1. CaAu2AgAl2 (space group P-3m1), (11-20) surface, 4.4 Å film: r²SCAN+SOC (remark: doubtful) N(E) within ~0.2 eV of E_F 0.598 states/eV per atom
2. Nb3CN2 (space group P-62m, no. 189): N12 N(E) within ~0.2 eV of E_F 0.465 states/eV per atom
3. rhombohedral BiBaO3(10-10), 5.3 Å film: r²SCAN+SOC N(E) within ~0.2 eV of E_F 0.420 states/eV per atom
4. Ni2ZrSc(110) (space group Fm-3m, no. 225), 4.5 Å film: GAM N(E) within ~0.2 eV of E_F 0.999 states/eV per atom